Simulation summary

| Compound | Symmetry | Case | Method | Remark | Result |
|---|---|---|---|---|---|
| wurtzite AlN with B on 8.33% of the cation sites, with the dopants filling adjacent basal planes in turn | - | stress-free, Al44B4N48 cell, uniform polarization reversal through the layered hexagonal structure | LDA | - | spontaneous polarization (half the charge switched along c) 140.8 μC/cm² |
| glassy InGaZnO4 | - | H atom (neighbours Zn at 1.57 Å (which has 3 O), In at 2.25 Å (6 O); nearest O at 2.48 and 2.67 Å) at an O vacancy holding one H (charge +1; as H on metal; the missing O was bonded to 1 In, 1 Ga and 2 Zn; nearest metals Ga at 2.0 Å, Zn at 2.2 Å, Zn at 2.4 Å, In at 3.0 Å and Ga at 3.1 Å) | HSE06 on r²SCAN geometries | such values missed their lab check, which had only other elements; a learned potential made the glass | quadrupole coupling C_Q of ²H 0.072 MHz; field-gradient asymmetry η 0.10 |
| ZnO (zinc(II) oxide) | - | substitutional As on the O site, charge 0, spin 1/2, about Cs symmetry, nucleus: Zn with 3 O at 1.95 to 1.97 Å and 1 As at 2.33 Å, 2.33 Å from the atom with the most spin | HSE06 | the isotropic part lacks core polarization | isotropic ⁶⁷Zn hyperfine coupling a 9.30 MHz; axial ⁶⁷Zn hyperfine coupling b (A∥ = a + 2b) 4.30 MHz |
| reaction Co(EtCp)2* + O* → Co(cyclo[C(CHCH3)CHCHCHCH])(EtCp)* + OH* on Co(0001) | - | - | optB88-vdW//rev-vdW-DF2 | this method puts whole depositions too far uphill | reaction energy (each species adsorbed separately) -0.19 eV |
| CH3C(C)CH2(ads) → CH3C(C)CH(ads) + H(ads) on Al-terminated γ-TiAl(110) | - | - | optB88-vdW//rev-vdW-DF2 | not checked against measurements | reaction energy (each species adsorbed separately) -0.41 eV |
| clean α-Al2O3(0001) | - | surface Al atom (bonded to 3 O, and to C of the adsorbate; 0.6 Å above the adsorbate-free surface's top heavy atom) beside reacted AlHMe2 (split into CH3Al (on O), H (on Al) and CH3 (on Al)), areal coverage of 0.73 per square nanometer | PBEsol ΔSCF on r²SCAN+rVV10 geometries | its lab check passed, but had no case like this; its calibration, in a metal, may not carry over; other products may be lower | core-level Al 2p3/2 binding energy (from the vacuum level of the adsorbate-free surface, calibrated to one measured line) 77.51 eV |
| Si (silicon) | - | vacancy–O complex (V_Si–O_i), charge +1, spin 1/2, about C2v symmetry, nucleus: O with 2 Si at 1.71 Å, part of the defect, 3.23 Å from the atom with the most spin | r²SCAN on HSE06 geometries | in a test radical the isotropic part was over 25% off the all-electron value | isotropic ¹⁷O hyperfine coupling a -73.3 MHz; axial ¹⁷O hyperfine coupling b (A∥ = a + 2b) -1.46 MHz |
| zinc-blende InP | F-43m | Mg on In's site, charge -1, no free-carrier scattering, 1e20 defects/cm³ | HSE06 (partly with r²SCAN force constants) + T-matrix and Boltzmann transport | the same calculation in r2SCAN missed its lab check on dopants that give free carriers; the defect's scattering is probably a little low; the change in the bonds probably reaches beyond the atoms calculated | reduction of the lattice thermal conductivity at 300 K 51 %; added thermal resistivity at 300 K 15 m K/kW |
| vacant O site near the boundary between non-crystalline SiO2 and non-crystalline InGaZnO4 (model 2) | - | 1.8 Å into the amorphous SiO2 from interface 1, total charge 0, reaction: Si-Si + NH3 → Si-NH2 + H-Si | r²SCAN+rVV10 + transition-state theory with a kT/h prefactor | one path at one site in one model; may include a change elsewhere in the stack; more than one step, with one saddle converged; not checked against measurements | log10 of the zero-point-corrected forward rate per second (at 125 °C) 6.9; log10 of the zero-point-corrected forward rate per second (at 400 °C) 9.6; log10 of the zero-point-corrected reverse rate per second (at 125 °C) -21.3; log10 of the zero-point-corrected reverse rate per second (at 400 °C) -7.1 |
| CHCOH adsorbed on Ru(10-15) | - | - | optB88-vdW//rev-vdW-DF2 | the same calculation in rev-vdW-DF2 missed its lab check on binding energies | harmonic free energy of adsorption at 10 Pa (200 °C) -2.32 eV; harmonic free energy of adsorption at 10 Pa (300 °C) -2.05 eV; harmonic free energy of adsorption at 10 Pa (400 °C) -1.77 eV |
| α-quartz silicon dioxide | - | F–Ge complex (F_O–Ge_Si), charge -1, atom: Ge with 3 O at 1.79 to 1.81 Å and 1 Si at 2.50 Å, part of the defect | HSE06 ΔSCF on r²SCAN geometries | such values missed their lab check | core-level Ge 2p binding-energy shift (relative to Ge on Si's site at charge 0) -2.30 eV |
| Ru substituting for Ta in amorphous Ta50C25N25 | - | site-averaged | r²SCAN | not checked against measurements; a learned potential made the glass | substitution energy (against bulk Ru and bulk Ta) 1.21 eV |